dirhodium trioxide (Rh$_2$O$_3$) (#60)
functional: r2SCAN
cell volume per atom: 10.2 A^3/atom

LiBiPd$_2$O$_4$ (#129)
functional: r2SCAN shifted to the HSE06 gap
ordinary index n$_o$ at 589 nm (E ⊥ c): 3.10
refractive index along the c axis at 589 nm: 2.81

YTiAl$_4$ (#216)
functional: r2SCAN
closest Al–Al contact distance: 2.67 angstrom
shortest Ti–Al distance: 3.14 angstrom
shortest Y–Al distance: 3.15 angstrom

Sr3Fe2RuO9 (P4/mmm)
functional: r2SCAN+U
shortest Fe–O distance: 1.93 angstrom
shortest Ru–O distance: 1.93 angstrom
shortest Sr–O distance: 2.64 angstrom

ScTa$_2$C$_2$ (#15)
functional: r2SCAN
reflectance at 450 nm: 41 %
reflectance at 550 nm: 46 %
reflectance at 633 nm: 51 %
reflectance at 650 nm: 52 %

HgTaS$_2$ (#166)
functional: r2SCAN+rVV10
electric field gradient V$_{zz}$ at Ta: -15.6 ×10²¹ V/m²
η$_Q$(Ta): 0.00
Ta NQCC (absolute value): 1193 MHz
highest Ta NQR frequency: 256 MHz
electric field gradient V$_{zz}$ at S: -0.13 ×10²¹ V/m²
η$_Q$(S): 0.00

BiNiSe (#31)
functional: r2SCAN
average atomic basin volume of bismuth from Bader analysis: 25.4 Å³
average atomic basin volume of nickel from Bader analysis: 13.0 Å³
average atomic basin volume of selenium from Bader analysis: 24.0 Å³

Mn$_3$SnBr$_8$ (#166)
functional: r2SCAN+U+rVV10
shortest Mn–Br distance: 2.71 angstrom
shortest Sn–Br distance: 2.92 angstrom

beta-iron tetraphosphide
functional: r2SCAN
c-axis hole mass m$_h$,c: 0.42 m_0
hole effective mass along [100]: 2.2 m_0
hole effective mass along the b axis: 4.7 m_0

ZrAlB$_4$ (#191)
functional: r2SCAN
electric field gradient V$_{zz}$ at Zr: 1.98 ×10²¹ V/m²
η$_Q$(Zr): 0.00
Zr NQCC (absolute value): 8.43 MHz
highest Zr NQR frequency: 2.53 MHz
electric field gradient V$_{zz}$ at Al: 0.51 ×10²¹ V/m²
η$_Q$(Al): 0.00

AlRhO2 (P63/mmc)
functional: HSE06
largest sphere-integrated Rh moment magnitude: 0.26 Bohr magnetons

Ag$_3$NbCl$_8$ (#21)
functional: r2SCAN+rVV10
electric field gradient V$_{zz}$ at Nb: -6.65 ×10²¹ V/m²
η$_Q$(Nb): 0.07
Nb NQCC (absolute value): 51.4 MHz
highest Nb NQR frequency: 8.57 MHz

BiMgGaS$_4$ (#74)
functional: r2SCAN
modulus of rigidity: 31.5 GPa
tensile modulus: 82.5 GPa
Poisson ratio: 0.31
density: 4.58 g/cm3
bulk modulus B: 72.7 GPa
Ranganathan–Ostoja-Starzewski anisotropy index: 0.12

LaWB$_4$ (#55)
functional: HSE06
calculated band gap: 0.42 eV

BaSb$_2$O$_4$ (#12)
functional: r2SCAN+rVV10
elastic constant C$_{11}$: 37.6 GPa
elastic constant C$_{12}$: 13.0 GPa
elastic constant C$_{13}$: 11.2 GPa
elastic constant C$_{22}$: 114 GPa
elastic constant C$_{23}$: 16.7 GPa
elastic constant C$_{33}$: 26.2 GPa

SrCaMg$_2$Bi$_4$ (#107)
functional: r2SCAN+rVV10
reflectance at 450 nm: 47 %
reflectance at 550 nm: 35 %
reflectance at 633 nm: 27 %
reflectance at 650 nm: 26 %